DFT results

aqueous-phase Si–O bond scission in the SiO2 cluster model Si(OH)2F-OSiH3 by HF in the presence of acetic acid, 3 more waters included explicitly, 1 mol dm⁻³ etchant with its components already associated, proceeds associatively by LC-ωPBE-D3(BJ)/SMD//B3LYP-D4 (remark: this method missed its lab check) -> Gibbs energy barrier at 25 °C (largest rise from the reactants or any minimum reached first) 45.6 kJ/mol, log10 of the Eyring rate per bond in s⁻¹ (25 °C, 1 mol/L of preassociated etchant) 4.8
Si–N bond cleavage in SiH2(NH2)-NHSiH3 (a cluster model of H-rich nitride or polysilazane) by OH⁻ in aqueous solution, 3 additional explicit H₂O, etchant at 1 mol L⁻¹, alternative pathway (associative) rather than the lowest found by DLPNO-CCSD(T)/CBS//B3LYP-D4 plus ωB97M-V/SMD solvation (remark: this method missed its lab check; ωB97M-V's Si-N barriers are far below those from measured etch rates) -> Gibbs energy barrier at 25 °C (largest rise from the reactants or any minimum reached first) 56.3 kJ/mol
H3O⁺-assisted hydrolysis of Si(CH3)2(OH)–OSiH3 (a cluster mimicking low-k organosilica) at the Si–O bond in water, 3 additional explicit H₂O, etchant at 1 mol L⁻¹, associative reaction path by ωB97M-V/SMD//B3LYP-D4 (remark: this method missed its lab check; probably too high, as the hydronium must stay beside the bond) -> Gibbs energy barrier at 25 °C (largest rise from the reactants or any minimum reached first) 100.3 kJ/mol, log10 of the Eyring rate per bond in s⁻¹ (25 °C, 1 mol/L of etchant) -4.8, log10 of the second-order Eyring rate constant per bond in L mol⁻¹ s⁻¹ (25 °C, dilute limit) -4.8
the aqueous cleavage of the Si-O bond of SiF3-OSiH3 (a cluster model of SiO2) by HF with acetic acid, 3 further explicit waters, etchant at 1 mol/L, its parts already together, associative path by ωB97M-V/C-PCM//B3LYP-D4 (remark: this method missed its lab check) -> Gibbs energy barrier at 25 °C (largest rise from the reactants or any minimum reached first) 38.7 kJ/mol, log10 of the Eyring rate per bond in s⁻¹ (25 °C, 1 mol/L of preassociated etchant) 6.0